Ni3Pd3InSn [Pm], under biaxial strain of -1% in the (010) plane / DFT-r2SCAN / mean density of states in a window of roughly ±0.2 eV centred on EF: 0.784 states/eV per atom / E(ε) − E(0): 2.736 meV atom⁻¹ / mean in-plane normal stress in the tension-positive convention: -2.965 GPa
TaRu7 [Fm-3m] / MS-B86bl / mean density of states in a window of roughly ±0.2 eV centred on EF: 0.925 states/eV per atom